Computed values

monoclinic Sr6Te2SeI6 (space group C2/m, No. 12) | HSE06+D3 | E_mix (ref. Sr2TeI2 and Sr2SeI2, both R-3m): 4.874 meV atom⁻¹
monoclinic Sr6TeSe2I6 (space group C2/m, No. 12) | HSE06+D3 | E_mix (ref. Sr2TeI2 and Sr2SeI2, both R-3m): 4.974 meV atom⁻¹